Computed values

DFT-r2SCAN predicts that RbAg2BS3 in Pmmn has an atomic volume of 23.1 Å³ per atom.
r²SCAN+rVV10 predicts that orthorhombic Mn3Rh4Sb3 in #44 has an atomic volume of 17.2 Å³ per atom.